Compound	Symmetry	Case	Method	Result
Pt₂Rh₅Mo	#55	-	r2SCAN meta-GGA	imaginary dielectric function ε2 (interband only) at 0.5 eV 197; imaginary dielectric function ε2 (interband only) at 0.75 eV 140; imaginary dielectric function ε2 (interband only) at 1 eV 93; imaginary dielectric function ε2 (interband only) at 1.25 eV 73; imaginary dielectric function ε2 (interband only) at 1.5 eV 63; imaginary dielectric function ε2 (interband only) at 2 eV 43
Pt₃IrLa₂Ge₄	#115	-	r2SCAN meta-GGA	avg. Bader charge (La) 1.64 e; avg. Bader charge (Ir) -0.86 e; avg. Bader charge (Pt) -1.17 e; avg. Bader charge (Ge) 0.27 e
RuCr₄W	#216	-	r2SCAN meta-GGA	imaginary dielectric function ε2 (interband only) at 0.5 eV 119; imaginary dielectric function ε2 (interband only) at 0.75 eV 71; imaginary dielectric function ε2 (interband only) at 1 eV 49; imaginary dielectric function ε2 (interband only) at 1.25 eV 51; imaginary dielectric function ε2 (interband only) at 1.5 eV 59; imaginary dielectric function ε2 (interband only) at 2 eV 40
C₁₆H₉ClF₃N₃O₂	#7	-	r²SCAN+rVV10	electron occupation of the 2p subshell per nitrogen atom 3.4; N 2p-band center vs. VBM (occupied states) -4.63 eV; electron occupation of the 3p subshell per chlorine atom 5.1; Cl 3p-band center vs. VBM (occupied states) -2.82 eV; electron occupation of the 2p subshell per fluorine atom 5.2; F 2p-band center vs. VBM (occupied states) -5.88 eV
Rh₄Sb₃Te₅	#146	recoil-free γ-ray resonance absorption by antimony-121	r2SCAN meta-GGA	Sb Mössbauer isomer shift with respect to InSb -0.63 mm/s; quadrupole coupling eQV_zz at the Sb site -12.54 mm/s; principal component of the electric field gradient at the antimony site 28.6 ×10²¹ V/m²; Sb quadrupolar asymmetry parameter ηQ 0.08
K₂FeMo₂O₈·2H₂O	#2	-	r²SCAN+U	formation energy -1.76 eV per atom
Na₂VO₆P	#14	-	r2SCAN meta-GGA	shortest P–O bond length 1.50 Å; shortest V–O bond length 1.62 Å; shortest Na–O bond length 2.28 Å
C5H11GdO8	P21/m	-	r²SCAN+rVV10	electron occupation of the 5d subshell per gadolinium atom 1.1; Gd 5d-band center vs. VBM (occupied states) -3.20 eV; electron occupation of the 4f subshell per gadolinium atom 7.1; Gd 4f-band center vs. VBM (occupied states) -1.93 eV; electron occupation of the 1s subshell per hydrogen atom 0.5; H 1s-band center vs. VBM (occupied states) -4.59 eV